Simulation summary

With r2SCAN+rVV10, we obtain for orthorhombic W3O6(P2O7) (Amm2) a calculated band gap of 0.0 eV.
Calculations on Mg4V2O9 (P-3c1) with HSE yield a calculated band gap of 3.5 eV.
With HSE, we obtain for orthorhombic MgZnGe2As4 (P2221) a calculated band gap of 1.2 eV.
With DD-r2SCANH, we obtain for MgAl2SiN4 (I-42m) a calculated band gap of 5.5 eV.
Calculations on tetragonal AlTiNbO6 (P42nm) with HSE yield a calculated band gap of 3.6 eV.
With r²SCAN, we obtain for BeSiPON3 (P21/m) a calculated band gap of 3.8 eV.
Calculations on orthorhombic CaSbS2F (Pca21) with an optimally tuned hybrid with spin-orbit coupling yield a calculated band gap of 1.6 eV.
With r²SCAN, we obtain for rhombohedral K6NaCaSc(CN2)6 (R3m) a calculated band gap of 3.9 eV.
Calculations on orthorhombic K2HfSi3O9·H2O (P212121) with G0W0 with spin-orbit coupling yield a calculated band gap of 8.2 eV.
With r2SCAN+rVV10, we obtain for tetragonal TlAuSe2 (I-42d) a calculated band gap of 0.0 eV.
Calculations on monoclinic Mg4HfS6 (C2/m) with HSE yield a calculated band gap of 3.1 eV.
Calculations on triclinic sodium orthostannate (Na4SnO4) (P-1) with GW (G0W0@r2SCAN) yield a calculated band gap of 4.9 eV.